{"compound": "ScTiB4", "space_group": "P6/mmm, hexagonal", "system": "temperature: 1600", "method": "PET-MAD", "difference between the largest and the smallest expansion along the cell's axes, from 300 K to 1600 K, in dynamics under a universal potential [10⁻⁶/K]": 3.4}
{"compound": "Nb4Pd5", "space_group": "I4/mmm, tetragonal", "system": "temperature: 1600", "method": "PET-MAD", "difference between the largest and the smallest expansion along the cell's axes, from 300 K to 1600 K, in dynamics under a universal potential [10⁻⁶/K]": 27.8}